Calculated properties

LAK on r2SCAN geometries run on low-density amorphous InGaZnO4 (5.24 g/cm³), Ga atom (bonded to 4 O at 1.83 to 1.91 Å), quenched sample no. 1, free of defects (remark: such values missed their lab check; a learned potential made the glass) finished: quadrupole coupling C_Q of ⁷¹Ga = -11.3 MHz